Computed values

Task: estimate the r²SCAN with a full core hole result for an O atom (neighbours Ga at 1.82 Å (which has 4 O), Ga at 1.88 Å (4 O), In at 2.12 Å (5 O)) in In-Ga-O in the amorphous phase (In:Ga at. ratio 1:2) (quenched sample no. 1, free of defects, convolved with a 1 eV broadening function, energies calibrated on the observed peak of ZnO) (remark: such values missed their lab check; a learned potential made the glass).
Answer: E<sub>onset</sub> (O K-edge, σ = 0.25 Mb) 532.77 eV, spectral centroid E<sub>c</sub> of the oxygen K-edge absorption in the range 528 to 548 eV 538.79 eV, O K-edge XANES peak energy (peak 1 of 2) 534.1 eV and position of the 2nd of 2 oxygen K-edge absorption peaks 537.9 eV

Q: What does LAK with a full core hole on r²SCAN geometries give for an O atom (neighbours Ga at 1.92 Å (which has 4 O), Ga at 1.96 Å (4 O), Ga at 1.97 Å (4 O), In at 2.45 Å (6 O); 2.22 Å from the defect) at an O vacancy (charge +2; the missing O was bonded to 1 In and 2 Ga; nearest metals Ga at 1.9 Å, Ga at 2.1 Å, In at 2.1 Å, In at 3.3 Å and Ga at 3.5 Å) in a-InGaZnO (In:Ga:Zn = 3:2:1) (broadening = 1 eV, energy calibrated to expt. ZnO peak) (remark: such values missed their lab check; a learned potential made the glass; includes a lasting rearrangement of the glass)?
A: The E<sub>onset</sub> (O K-edge, σ = 0.25 Mb) is 532.60 eV, the spectral centroid E<sub>c</sub> of the oxygen K-edge absorption in the range 528 to 548 eV is 538.60 eV, the O K-edge XANES peak energy (peak 1 of 4) is 534.5 eV, the position of the 2nd of 4 oxygen K-edge absorption peaks is 536.9 eV, the photon energy at the 3rd of 4 O K-edge absorption maxima is 543.0 eV and the location of the 4th of 4 maxima in the O K-edge absorption cross-section is 545.8 eV.